Formula; Space group; System; Theory; Remark; Result
NaLi2LaBi2; C2/m; neutral Bi vacancy, 24-atom cell; r2SCAN+rVV10; -; "net spin magnetic moment per cell 0.978 μB; largest local magnetic moment (spin contribution) 0.102 μB"
monoclinic SiO₂; #12; substitutional C impurity at the O site (site 8 of 8), 1 in 24; SCAN+rVV10; -; "net spin magnetic moment per cell 2 μB; largest local magnetic moment (spin contribution) 0.875 μB"
tetragonal Mg₃BN₃; #123; neutral Mg vacancy (5-fold site), 56-atom cell; LDA; -; "net spin magnetic moment per cell 1.925 μB; largest local magnetic moment (spin contribution) 0.269 μB"
orthorhombic Al₆GaP₄As₃; #44; substitutional Ge impurity at the P site (site 2 of 2), 1 in 8; PBE0-1/3; doubtful; "net spin magnetic moment per cell 0.500 μB; largest local magnetic moment (spin contribution) 0.103 μB"
half-Heusler TiPtGe; F-43m; Mo substituting for Pt, 1 in 8; r²SCAN; -; "net spin magnetic moment per cell 4 μB; largest local magnetic moment (spin contribution) 0.761 μB"
triclinic SbAuF₆; #2; neutral Au vacancy, 32-atom cell; GGA-PBEsol; doubtful; net spin magnetic moment per cell 1 μB
MgCdS2; P-4m2; Cu substituting for Mg, 1 in 8; GGA-PBEsol; -; "net spin magnetic moment per cell 1 μB; largest local magnetic moment (spin contribution) 0.347 μB"
trigonal NaGeBiTe₃; #156; neutral Bi self-interstitial, 24-atom cell; r²SCAN; doubtful: the moment doesn't fit the electron count, so bands are partly filled on this k-mesh; "net spin magnetic moment per cell 0.577 μB; largest local magnetic moment (spin contribution) 0.080 μB"
cubic SnMn₃N; #221; substitutional C impurity at the N site, 1 in 7; HSE12; -; "net spin magnetic moment per cell 70.91 μB; largest local magnetic moment (spin contribution) 3.201 μB"
Mg2LaNbN4; Pmn21; Pr substituting for La, 1 in 4; TM; -; "net spin magnetic moment per cell 2 μB; largest local magnetic moment (spin contribution) 1.862 μB"
orthorhombic CrSc₂SbO₈; #65; neutral Li interstitial, 24-atom cell; GGA-PBEsol; -; "net spin magnetic moment per cell 3 μB; largest local magnetic moment (spin contribution) 1.294 μB"
MgCr6P4; P-6m2; neutral Cr-on-P antisite (6-fold site), 33-atom cell; GGA-PBEsol; doubtful; net spin magnetic moment per cell 4.225 μB
triclinic TlSbS₂; -; substitutional As impurity at the S site (site 4 of 4), 1 in 16; N12; doubtful; "net spin magnetic moment per cell 0.163 μB; largest local magnetic moment (spin contribution) 0.031 μB"
tetragonal Mo₂TaVO₁₀; #99; substitutional Nb impurity at the Mo site, 1 in 4; HSE; -; "net spin magnetic moment per cell 2.344 μB; largest local magnetic moment (spin contribution) 0.798 μB"
Sc5GaN6; Pmmm; neutral Sc vacancy (site 1 of 3), 48-atom cell; GGA-PBEsol; doubtful; "net spin magnetic moment per cell 0.252 μB; largest local magnetic moment (spin contribution) 0.047 μB"
cubic IrBaNaH₆; #216; neutral Na-on-Ir antisite, 72-atom cell; r²SCAN; -; "net spin magnetic moment per cell 2 μB; largest local magnetic moment (spin contribution) 0.128 μB"